{"formula": "a-HfAlON (28.1 at.% Hf, 8.4 at.% Al, 52.7 at.% O and 10.8 at.% N)", "xc": "r2SCAN", "remark": "a learned potential made the glass", "low-frequency dielectric constant": 19.4}
{"formula": "amorphous Al40Ta37Zr18Si5 oxide", "xc": "r2SCAN with HSE06's shift", "remark": "a learned potential made the glass", "calculated optical band gap Eg from the Tauc plot [eV]": 5.00, "n (λ = 633 nm)": 1.963}
{"formula": "a-SiCaON (32.1 at.% Si, 7.5 at.% Ca, 37.4 at.% O and 22.9 at.% N)", "xc": "r2SCAN with HSE06's shift", "remark": "a learned potential made the glass", "calculated optical band gap Eg from the Tauc plot [eV]": 5.36, "n (λ = 633 nm)": 1.742}
{"formula": "amorphous boron aluminum silicon oxide (Al/(B+Al+Si) = 0.29, Si/(B+Al+Si) = 0.2)", "xc": "r2SCAN", "remark": "a learned potential made the glass", "low-frequency dielectric constant": 4.96}